When the (112̄0) surface of rhombohedral Mo₂Ru₄CuAl intermetallic (R3̄m, No. 166) (10.6 Å film) is calculated with BEEF-vdW (remark: doubtful: it includes the strain energy of another functional's geometry), the specific surface energy is 2.5 J/m².
When the (100) surface of tetragonal Hf₄Rh₃Zn intermetallic (I4/mmm, No. 139) (11.6 Å film) is calculated with r²SCAN (remark: doubtful: the cells may differ in a second way, such as a distortion that only some of them made, so their differences needn't come from the stated change), the specific surface energy is 1.6 J/m².